crystal & symmetry & theory & result \\
\hline
monoclinic NaAcSn$_{2}$Br$_{8}$ & P2/m & r2SCAN+rVV10 & average Bader volume of Na 9.7 Å³; average Bader volume of Ac 25.8 Å³; average Bader volume of Sn 23.7 Å³; average Bader volume of Br 41.8 Å³ \\
PbMo2O5(SeO3)2 & P-1 & r2SCAN+rVV10 & average Bader volume of Pb 21.5 Å³; average Bader volume of Mo 9.3 Å³; average Bader volume of Se 14.8 Å³; average Bader volume of O 14.6 Å³ \\
CsNaAg2Po2 & P-3m1 & r2SCAN+rVV10 & average Bader volume of Cs 41.0 Å³; average Bader volume of Na 9.4 Å³; average Bader volume of Ag 26.3 Å³; average Bader volume of Po 45.0 Å³ \\
monoclinic Ag$_{2}$Mo$_{2}$O$_{7}$ & - & r2SCAN meta-GGA & average Bader volume of Ag 18.5 Å³; average Bader volume of Mo 9.2 Å³; average Bader volume of O 13.3 Å³ \\
monoclinic CoPt$_{3}$ & C2/m & r2SCAN meta-GGA & average Bader volume of Co 10.2 Å³; average Bader volume of Pt 15.9 Å³ \\
hexagonal SrNi$_{2}$Pt$_{3}$ & P6/mmm & r2SCAN meta-GGA & average Bader volume of Sr 16.8 Å³; average Bader volume of Ni 12.0 Å³; average Bader volume of Pt 20.2 Å³ \\
Ir2Sn3 & P63/mmc & r2SCAN meta-GGA & average Bader volume of Ir 23.1 Å³; average Bader volume of Sn 19.0 Å³ \\
cubic PuO$_{2}$ & Fm$\bar{3}$m & r2SCAN+U & average Bader volume of Pu 15.2 Å³; average Bader volume of O 12.2 Å³ \\
tetragonal VPd$_{9}$Sb$_{2}$ & P4/mmm & r2SCAN meta-GGA & average Bader volume of V 10.4 Å³; average Bader volume of Pd 16.0 Å³; average Bader volume of Sb 17.1 Å³ \\
monoclinic Cs$_{2}$Se$_{5}$ & C2/m & r2SCAN+rVV10 & average Bader volume of Cs 37.5 Å³; average Bader volume of Se 31.9 Å³ \\
hexagonal Mg$_{7}$Sn & P$\bar{6}$m2 & r2SCAN meta-GGA & average Bader volume of Mg 13.1 Å³; average Bader volume of Sn 54.3 Å³ \\
monoclinic Bi$_{4}$As$_{3}$S & Pm & r2SCAN+rVV10 & average Bader volume of Bi 27.0 Å³; average Bader volume of As 27.2 Å³; average Bader volume of S 26.3 Å³ \\
orthorhombic La$_{4}$Ir$_{3}$Ga & Pmm2 & r2SCAN meta-GGA & average Bader volume of La 22.7 Å³; average Bader volume of Ir 28.6 Å³; average Bader volume of Ga 23.1 Å³ \\
rhombohedral MgCdS$_{2}$ & R$\bar{3}$m & r2SCAN meta-GGA & average Bader volume of Mg 5.8 Å³; average Bader volume of Cd 16.0 Å³; average Bader volume of S 27.1 Å³ \\
C3H3LiMnO6 & P213 & r2SCAN+U+rVV10 & average Bader volume of Li 3.0 Å³; average Bader volume of Mn 10.2 Å³; average Bader volume of H 7.9 Å³; average Bader volume of C 6.5 Å³; average Bader volume of O 15.9 Å³ \\
Gd5Sb3 & P63/mcm & r2SCAN+rVV10 & average Bader volume of Gd 22.6 Å³; average Bader volume of Sb 37.6 Å³ \\
monoclinic La$_{3}$Ni$_{4}$Cu$_{2}$ & C2/m & r2SCAN meta-GGA & average Bader volume of La 22.6 Å³; average Bader volume of Ni 16.5 Å³; average Bader volume of Cu 16.8 Å³ \\
Dy2Ni2Al & Immm & r2SCAN meta-GGA & average Bader volume of Dy 17.4 Å³; average Bader volume of Ni 20.6 Å³; average Bader volume of Al 15.8 Å³ \\
orthorhombic La$_{2}$Ir$_{2}$Au & Immm & r2SCAN meta-GGA & average Bader volume of La 20.8 Å³; average Bader volume of Ir 23.8 Å³; average Bader volume of Au 24.0 Å³ \\
K2NbF7 & P21/c & r2SCAN meta-GGA & average Bader volume of K 18.8 Å³; average Bader volume of Nb 8.5 Å³; average Bader volume of F 15.3 Å³ \\
tetragonal Ca$_{2}$Zn$_{4}$In$_{3}$Ga & P$\bar{4}$m2 & r2SCAN meta-GGA & average Bader volume of Ca 15.4 Å³; average Bader volume of Zn 20.3 Å³; average Bader volume of In 27.3 Å³; average Bader volume of Ga 22.2 Å³ \\
rhombohedral Sr$_{3}$Pd$_{8}$Cu & R3m & r2SCAN meta-GGA & average Bader volume of Sr 17.4 Å³; average Bader volume of Pd 20.3 Å³; average Bader volume of Cu 17.2 Å³ \\
HfZn3 & R-3m & r2SCAN meta-GGA & average Bader volume of Hf 14.9 Å³; average Bader volume of Zn 16.0 Å³ \\
trigonal SrMgPd$_{2}$Zn$_{2}$ & P$\bar{3}$m1 & r2SCAN meta-GGA & average Bader volume of Sr 20.7 Å³; average Bader volume of Mg 6.1 Å³; average Bader volume of Pd 27.9 Å³; average Bader volume of Zn 19.2 Å³ \\
orthorhombic Zr$_{2}$RhCu & Amm2 & r2SCAN meta-GGA & average Bader volume of Zr 14.8 Å³; average Bader volume of Rh 23.3 Å³; average Bader volume of Cu 18.9 Å³ \\
orthorhombic Cu$_{5}$Zn$_{7}$Ga & Imm2 & r2SCAN meta-GGA & average Bader volume of Cu 12.8 Å³; average Bader volume of Zn 14.0 Å³; average Bader volume of Ga 15.8 Å³ \\
triclinic In$_{3}$WO$_{7}$ & P1 & r2SCAN+U & average Bader volume of In 12.0 Å³; average Bader volume of W 9.9 Å³; average Bader volume of O 12.6 Å³ \\
monoclinic Sc$_{3}$PtSn$_{3}$ & C2/m & r2SCAN meta-GGA & average Bader volume of Sc 12.7 Å³; average Bader volume of Pt 27.5 Å³; average Bader volume of Sn 29.9 Å³ \\
monoclinic C$_{16}$H$_{12}$N$_{4}$O$_{4}$Zn & C2/c & r2SCAN+rVV10 & average Bader volume of Zn 11.3 Å³; average Bader volume of C 9.8 Å³; average Bader volume of O 17.4 Å³; average Bader volume of N 12.6 Å³; average Bader volume of H 5.7 Å³ \\
cubic Gd$_{4}$PtCd & F$\bar{4}$3m & r2SCAN meta-GGA & average Bader volume of Gd 24.5 Å³; average Bader volume of Pt 34.0 Å³; average Bader volume of Cd 33.0 Å³ \\
Sr2Rh3AuSn4 & P-4m2 & r2SCAN meta-GGA & average Bader volume of Sr 19.2 Å³; average Bader volume of Rh 24.4 Å³; average Bader volume of Au 25.7 Å³; average Bader volume of Sn 23.0 Å³ \\
SrIn2As2 & P2/m & r2SCAN+rVV10 & average Bader volume of Sr 20.0 Å³; average Bader volume of In 25.5 Å³; average Bader volume of As 34.0 Å³ \\